DFT (r2SCAN) predicts that monoclinic Ca3Ga2Sn4 intermetallic (C2/m) has a real part of the dielectric constant at a wavelength of 633 nm of 9.4 and an imaginary permittivity ε″ at 633 nm of 22.